Formula  Case  Functional  Result
bare Ge(100), with buckled dimers (p(2×2))  reaction H2O → OH* + H* (dissociative adsorption), 1.28 nm² cell  r2SCAN+rVV10  ΔE_ZPE of the intrinsic activation barrier (adsorbed state → TS) -0.16 eV; ΔE_ZPE of the TS with respect to the separated reactants -0.07 eV; ZPE(adsorbed state before reaction) − ZPE(separated reactants) 0.09 eV; difference in zero-point energy between the product and the separated reactants (product minus reactants) -0.02 eV
α-cristobalite SiO₂(101) slab with a surface concentration of 4.9 F atoms per nm²  ligand transfer F* + CF3COOH → CF3COO* + HF, which hands CF3COO to a top Si atom (originally bonded to 3 O and 1 F), cell area 1.63 nm²  r2SCAN+rVV10  change in zero-point energy from the adsorbed state to the transition state -0.07 eV; ZPVE correction to the saddle-point energy relative to isolated reactants -0.04 eV; ZPE correction to E_ads before reaction 0.03 eV; ZPE(separated products) − ZPE(separated reactants) -0.09 eV
Si(001)-(2×1):H with rebonded SB steps  reaction H* + H* → H2(g) (recombinative desorption) at the two atoms of the upper terrace's last dimer (Si-H and Ge-H), surface supercell of 4.73 nm²  r2SCAN+rVV10  zero-point energy correction to the activation energy -0.10 eV; ZPE contribution to the reaction energy, taken to the separated products -0.15 eV